First-principles data

With r2SCAN, we obtain for the hydrogen–tin complex (H(i)–Sn(Si)) in quartz (SiO2) [P3_221, No. 154] (charge -1, C1 symmetry, local vibrational mode: the highest of 2, mainly a stretch of O-H) (remark: rough, as the stretch pulls hard on its neighbours) a harmonic wavenumber of 3175 cm-1, a harmonic wavenumber (72-site cell, one k-point) of 3114 cm-1, a harmonic wavenumber (D in place of the defect's H) of 2322 cm-1 and a harmonic wavenumber (¹⁸O in place of ¹⁶O at an O 0.99 Å from the defect's H) of 3164 cm-1. With ωB97X-D3(BJ), we obtain for gaseous Re(NH2) (name: amidorhenium) a harmonic wavenumber (mode 1 of 6 in ascending order) of 393 cm-1, a harmonic wavenumber (mode 2 of 6 in ascending order) of 686 cm-1, a harmonic wavenumber (mode 3 of 6 in ascending order) of 706 cm-1, a harmonic wavenumber (mode 4 of 6 in ascending order) of 1534 cm-1, a harmonic wavenumber (mode 5 of 6 in ascending order) of 3535 cm-1 and a harmonic wavenumber (mode 6 of 6 in ascending order) of 3635 cm-1.